Task: estimate the r2SCAN+rVV10 result for a single Ni adatom at a B step (with a triangular microfacet) of Al(111) (remark: this method missed its lab check on metal adatoms; the adatom is metastable, as it's lower once it enters or rearranges the surface).
Answer: adsorption energy at the step's foot, from the free atom (negative if bound) -5.002 eV

Task: estimate the r2SCAN+rVV10 result for a single Sb adatom at a close-packed step of fcc Co(100) (remark: not checked against measurements).
Answer: adsorption energy at the step's foot, from the free atom (negative if bound) -4.688 eV

Q: What does DFT (PBEsol) give for an isolated Rh atom adsorbed at the B-type ledge of Ag(111) (triangular microfacet geometry) (remark: the same calculation in r2SCAN+rVV10 missed its lab check on metal adatoms; the adatom is metastable, as it's lower once it enters or rearranges the surface)?
A: The adsorption energy at the step's foot, from the free atom (negative if bound) is -4.527 eV.

Task: estimate the DFT (PBEsol) result for a single Au adatom at an A step (with a square microfacet) of Pd(111) (remark: the same calculation in r2SCAN+rVV10 missed its lab check on metal adatoms).
Answer: adsorption energy at the step's foot, from the free atom (negative if bound) -3.900 eV

Q: What does r2SCAN+rVV10 give for a stepped Ni(100) surface with a single Ta adatom at a close-packed step (remark: this method missed its lab check on metal adatoms; the adatom is metastable, as it's lower once it enters or rearranges the surface)?
A: The adsorption energy at the step's foot, from the free atom (negative if bound) is -7.772 eV.

Task: estimate the RPBE result for a single Sb adatom at a B step (with a triangular microfacet) of Au(111) (remark: not checked against measurements).
Answer: adsorption energy at the step's foot, from the free atom (negative if bound) -2.851 eV

Task: estimate the DFT (PBEsol) result for a single Cr adatom at an A step (with a square microfacet) of Pt(111) (remark: the same calculation in r2SCAN+rVV10 missed its lab check on metal adatoms).
Answer: adsorption energy at the step's foot, from the free atom (negative if bound) -4.886 eV